Task: estimate the r2SCAN+rVV10 result for a surface Zr atom (bonded to 6 O, and to O of the adsorbate; 1.2 Å below the adsorbate-free surface's top heavy atom) beside intact adsorbed SiMe3(OMe) on surface-hydroxylated m-ZrO2(-111) (4.5 OH_br/nm²) (coverage 0.75 × 10¹⁴ cm⁻²) (remark: a bond of the surface opens).
Answer: smallest bond length d(Zr–O) 2.04 Å, largest bonded Zr–O distance 2.23 Å and zirconium–oxygen bond distance to the adsorbate 2.38 Å